First-principles data

* PaDyO₄ [P4/mmm], (101) facet: r2SCAN surface formation energy 0.97 J/m^2
* AlLuSr₂Li₄SiN₆ [Cm], (131) facet: r2SCAN surface formation energy 1.00 J/m^2
* Ag2BeSnS4 [I-4], (213) surface: r2SCAN (remark: may be polar) surface formation energy 0.56 J/m^2
* ZnPd₂Si [P2₁], (410) facet: r2SCAN surface formation energy 1.32 J/m^2
* Mo₃TiC₄ [R3m], (011̄2) facet: r2SCAN surface formation energy 2.92 J/m^2
* K2Hf3Pd9As3P4 [P21/m], (001) surface: r2SCAN+rVV10 surface formation energy 0.91 J/m^2
* SrPb2S3 [C2/m], (11-1) surface: r2SCAN+rVV10 surface formation energy 0.53 J/m^2
* Al23VTe12S24 [P1], (010) surface: r2SCAN surface formation energy 0.51 J/m^2